Computed values

| formula | method | result |
|---|---|---|
| pseudomorphic Mo on Ir(111) | r2SCAN+rVV10 | min(ε<sub>1</sub>, ε<sub>2</sub>) of the film vs its own bcc (110), tensile positive -13.8 %; algebraically larger principal epitaxial strain, with the film's own bcc (110) as the unstrained reference (tensile positive) 5.6 %; biaxial strain ε vs. fcc (111) at equal volume per atom (tensile > 0) -3.2 % |
| pseudomorphic Pd overlayer on Mo(110) | r2SCAN+rVV10 | lower principal misfit strain (positive if stretched) (against its own fcc (111)) -6.7 %; higher principal misfit strain (positive if stretched) (against its own fcc (111)) 14.3 %; epitaxial strain relative to bcc (110) at the same volume per atom (positive = tensile) 1.8 % |
| pseudomorphic W on monolayer MoS2 | r2SCAN+rVV10 | min(ε<sub>1</sub>, ε<sub>2</sub>) of the film vs its own bcc (110), tensile positive 0.3 %; algebraically larger principal epitaxial strain, with the film's own bcc (110) as the unstrained reference (tensile positive) 22.9 %; biaxial strain ε vs. fcc (111) at equal volume per atom (tensile > 0) 12.6 % |